Calculated properties

r²SCAN predicts that Ga at the Al position (7-fold site) in SrCu₂Al₃ [Cmcm] (1 in every 12 substituted) has a substitution energy of -0.1 eV.

GGA-PBEsol predicts that Cu substituting for Zn (site 2 of 5) in Cd2Zn5Te7 [P1] (1 in 10) has a substitution energy of 1.1 eV.

SevenNet-0 (machine-learned potential) predicts that Co at the Fe position in ScFeSi [P4/nmm] (1 in every 8 substituted) has a substitution energy of -0.4 eV.

HSE06 predicts that Hf at the Zr position in AgFeZr₂F₁₁ [C2/m] (1 in every 4 substituted) (remark: doubtful: it includes the strain energy of another functional's geometry) has a substitution energy of -0.1 eV.

r²SCAN gives In at the Hg position (next to 1 Se and 3 Te) in CdHg₃SeTe₃ [Amm2] (1 in every 12 substituted) a substitution energy of -0.2 eV.

LDA gives Pb substituting for Cu in CaScCuSe3 [Cmcm] (1 in 6) (remark: doubtful: it includes the strain energy of another functional's geometry) a substitution energy of 3.1 eV.

r2SCAN+D3(BJ) gives Hf at the Zr position (next to 3 N) in Zr₃CN [R3m] (1 in every 21 substituted) a substitution energy of 0.0 eV.

PET-OMat-S (machine-learned potential) gives W at the Ti position (7-fold site) in Ti₅Se₄ [I4/m] (1 in every 15 substituted) a substitution energy of 2.1 eV.

GGA-PBEsol gives Pb at the Ga position in CaZn₃Ga [I4mm] (1 in every 5 substituted) a substitution energy of 0.5 eV.

GGA-PBEsol gives Cl at the S position in Hf₄SeS [P6̄m2] (1 in every 4 substituted) a substitution energy of 1.8 eV.

PET-OMat-S (machine-learned potential) gives Ge substituting for As in Ba2CdAsBi [Cmc21] (1 in 6) a substitution energy of 1.4 eV.

r2SCAN+SOC gives Cd at the Au position in Ba₂AuZn₃ [Fmmm] (1 in every 4 substituted) a substitution energy of 1.0 eV.